Computed values

| Compound | Symmetry | System | Method | Remark | Result |
|---|---|---|---|---|---|
| PtCu8 | I4/mmm, No. 139 | (0 0 1) slab, thickness t = 7.3 Å | mBEEF | - | work function 4.7 eV |
| Mg2RhGa | P63/mmc | neutral Ga-on-Rh antisite, 32-atom cell, from the pure elements | r2SCAN+SOC | doubtful: it includes the strain energy of another functional's geometry | formation energy 0.7 eV |
| HfTaGaC | P-3m1, No. 164 | (11-20) slab, thickness t = 7.9 Å | r²SCAN | - | mean distance to the nearest neighbour 2.281 Å; distance between the film's outermost nuclei 6.546 Å; shortest distance between two atoms 2.082 Å |
| TiCoSi | P-62m | Mg substituting for Ti, 11.1% Mg | PBEsol | - | reflectance at 589 nm 55.13 %; refractive index at 589 nm 3.386; extinction coefficient at 589 nm 3.308; refractive index at 193 nm 1.861; extinction coefficient at 193 nm 2.038 |
| La2Rh3Ge | P63/mmc | neutral Rh vacancy, 36-atom cell, from the pure elements | SevenNet-0 (machine-learned potential) | - | formation energy 1.7 eV |
| AgSn2 | I4/mmm, No. 139 | V_Sn^0, supercell size: 27 atoms | r²SCAN | - | mean outward shift of the defect site's first shell of neighbours -0.060 Å; largest shift of a host atom 0.124 Å |
| Zr5CSb3 | P63/mcm, No. 193 | Ti_Zr (17-fold site), 1-in-20 replacement | mBEEF | - | density of states within about 0.4 eV of the Fermi level 0.533 states/eV per atom |
| Mg15Y | P-6m2, No. 187 | Zn_Mg (site 5 of 5), 1-in-30 replacement | MS-PBEl | - | density of states within about 0.4 eV of the Fermi level 0.456 states/eV per atom |
| Hf2Fe2IrRhAl2 | P-4m2 | - | r²SCAN | - | volume 14 Å³ per atom |
| BaVS3 | Cmc21 | (110) surface, 5.7 Å film | r²SCAN | doubtful: this method may have relaxed the cell to another structure than the given one | surface energy 0.3 J/m² |
| Mg4In3Ga | P4/mmm, No. 123 | (1 1 0) slab, thickness t = 11.3 Å | r2SCAN+rVV10 | doubtful | density of states within about 0.2 eV of the Fermi level 0.492 states/eV per atom |
| Ni5Si | Pmmn, No. 59 | - | HSE06 | doubtful: it includes the strain energy of another functional's geometry | formation energy -0.3 eV per atom |
| CaYRh2 | P4/mmm | neutral Ca vacancy, 32-atom cell | EV93 | - | density of states within about 0.4 eV of the Fermi level 0.476 states/eV per atom |
| Ru2Si | Pnma | Li substituting for Si, 1 in 8 | r²SCAN | - | substitution energy 2.6 eV |
| ZrTeSe4 | P2/m | V substituting for Zr, 1 in 4 | vdW-DF-cx | - | net spin moment of the cell 1 μB; largest spin moment on one atom 1.294 μB |
| Ba2Rh | P-3m1 | neutral C interstitial, 36-atom cell | WC | - | density of states within about 0.4 eV of the Fermi level 0.553 states/eV per atom |
| TiNb | P4/nmm | (110) surface, 9.2 Å film | r²SCAN | - | mean distance to the nearest neighbour 2.711 Å; distance between the film's outermost nuclei 6.859 Å; shortest distance between two atoms 2.699 Å |
| V9Mo | C2/m, No. 12 | (1 1 0) slab, thickness t = 8.0 Å | r²SCAN | - | work function 4.3 eV |
| Mo3CoNi2Si3 | Imm2, No. 44 | - | BEEF-vdW | doubtful: it includes the strain energy of another functional's geometry | formation energy 0.1 eV per atom |
| Mo3IrPt2 | P2/m, No. 10 | - | PBEsol | - | density of states within about 0.4 eV of the Fermi level 0.592 states/eV per atom |
| Ag2ClBr | I-42d, No. 122 | (1 1 0) slab, thickness t = 10.6 Å | HSE06 | - | calculated band gap 2.7 eV |
| PtNi5 | P4/mmm | (110) surface, 5.5 Å film | optPBE-vdW | - | magnetic moment 0.6 μB per atom |
| Pd2SnSe3 | P-3m1 | (0001) surface, 10.0 Å film | HISS | - | work function 4.8 eV |
| HfZr2Pd4As4 | P1, No. 1 | V_Pd^0 (site 1 of 4), supercell size: 33 atoms | PBEsol | - | density of states within about 0.4 eV of the Fermi level 0.278 states/eV per atom |